r2SCAN meta-GGA predicts that BaCuGe in P63/mmc has an intermediate principal plasma energy normalized to the largest of 1.
PBEsol with the coupling to phonons gives CaRuB in P4/nmm a γ of 5.70 mJ/(mol K²).
r2SCAN meta-GGA predicts that monoclinic TlCuZrTe$_3$ in P2$_1$/m has an ε$_∞$ of 13.34, a frequency of the lowest-lying optical mode of 25 1/cm, a frequency of the highest optical mode at the Γ point (LO–TO splitting included) of 219 1/cm, a ⟨Z*⟩(Tl) of 2.51 e and a greatest of the three principal refractive indices of 4.03.
G₀W₀@r²SCAN (with r²SCAN's spin-orbit coupling added) gives monoclinic BaTeO$_3$ in P2$_1$/m a theoretical minimum direct band gap (G0W0+SOC) of 4.90 eV and a theoretical offset of the smallest direct gap above the band gap in G0W0 with SOC of 0.04 eV.